{"formula": "Ba₂Ir", "sg": "P6₃mc, No. 186", "xc": "GGA-PBEsol", "heat of formation [eV atom⁻¹]": -0.05}
{"formula": "indium(I) chloride", "sg": "Cmcm, No. 63", "case": "+1.5% biaxial strain in (001), no Poisson relaxation", "xc": "r²SCAN", "average nearest-neighbor distance [Å]": 2.814, "shortest Cl–neighbor distance in the first coordination shell [Å]": 2.814, "distance from chlorine to the furthest atom in its first coordination sphere [Å]": 3.172}
{"formula": "BaK₂Mo₂O₈", "sg": "R3̄m, No. 166", "case": "-1% strain applied along the [11̄00] axis", "xc": "BEEF-vdW", "calculated bandgap [eV]": 4.49}
{"formula": "AlH₅Rb₂", "sg": "P4/mmm, No. 123", "xc": "r²SCAN", "mass per unit volume [g/cm3]": 2.428, "average nearest-neighbor distance [Å]": 2.036, "a [Å]": 6.107, "c-axis lattice parameter [Å]": 3.722, "mean bond length between the Rb site and its 10 nearest neighbours [Å]": 2.917}